When Zn(0001) on B-ended MoB2(0001) (rhombohedral MoB2 structure) is calculated with r2SCAN+rVV10, the work of separation W_sep is 1.68 J/m², the work of adhesion Wad (at most 2γ_metal) is 1.15 J/m², the equilibrium wetting angle θeq is 0 degrees and the interfacial spacing d is 2.10 Å.

When cubic RbI (100) on top of cubic SiGe (110) is calculated with r2SCAN+rVV10 with HSE06 band edges, the VBM of RbI relative to SiGe is -1.75 eV and the CBM of RbI relative to SiGe is 1.85 eV.